Computed values

Within revPBE, CdMgSiGeO$_6$ in R3, no. 146 is found to have a calculated smallest direct gap of 2.846 eV. tungsten diselenide in R3m, no. 160 (on the lattice of WS2) was studied in MS2, where its calculated smallest direct gap equals 1.623 eV. Experiment gives unstrained WSe2 (2H, P63/mmc) a smallest direct gap of 1.78 eV (single crystal, 117 K, A exciton series limit, n = 2 to 5, thickness above 200 nm, exciton absorption series). Ti2Ni2GaP in R3m was studied in HSEsol, where its calculated smallest direct gap equals 0.800 eV. galena (PbS) in Fm-3m was studied in HSE06, where its calculated smallest direct gap equals 0.976 eV. As measured, PbS (Fm-3m) has a smallest direct gap of 0.41 eV (rocksalt, 300 K, direct). gallium niobate in P2$_1$/c, no. 14 (on the lattice of AlNbO4) was studied in r²SCAN, where its calculated smallest direct gap equals 2.629 eV. Within HSE06@PBE, BiSbNb$_2$Cl$_{16}$ in C2, no. 5 is found to have a calculated smallest direct gap of 2.736 eV. InAuBr$_4$ in C2/m, no. 12 was studied in PBE+D3(BJ), where its calculated smallest direct gap equals 0.553 eV. wurtzite MgTe in P63mc (-0.75% biaxial strain in the (0001) plane) was studied in PBE, where its calculated smallest direct gap equals 2.375 eV. When unstrained MgTe (β, wurtzite, P63mc) is measured, the band gap is 3.49 eV (direct). Al2GaP3 in Cc was studied in GW (G₀W₀@PBE), where its calculated smallest direct gap equals 2.583 eV. Within HSE06@PBE, CsKH$_6$HfO$_6$ in R3, no. 146 is found to have a calculated smallest direct gap of 6.719 eV. Janus SnSSe in P3m1, no. 156 (-0.75% biaxial strain in the (0001) plane) was studied in HSE06@PBE, where its calculated smallest direct gap equals 2.076 eV. Within PBE+D3(BJ), Al$_2$GaAs$_3$ in I$\bar{4}$m2, no. 119 is found to have a calculated smallest direct gap of 1.269 eV. SnGe$_2$O$_6$ in C222, no. 21 was studied in HSE06@PBE, where its calculated smallest direct gap equals 4.367 eV. Ga2PSb in P-4m2 (+1.5% biaxial strain in the (001) plane) was studied in GW (G₀W₀@PBE), where its calculated smallest direct gap equals 0.578 eV. anatase hafnium oxide (+1% biaxial strain in the (001) plane) was studied in LDA, where its calculated smallest direct gap equals 4.580 eV. In the lab, unstrained HfO2 (phase not stated) shows a smallest direct gap of 5.9 eV. HgZnTe2 in R3m was studied in r²SCAN, where its calculated smallest direct gap equals 0.366 eV.